DFT results

crystal  method  remark  ΔH(298 K) of reaction [kJ/mol]
gas-phase reaction SnH3(nPr) → SnH4 + propene  ωB97M(2)//PBE0-D3(BJ)  not checked against measurements  95.9
gas-phase reaction InH2(CF3) → InH + CHF3  r²SCAN-D4//PBE0-D3(BJ)  not checked against measurements  -21.2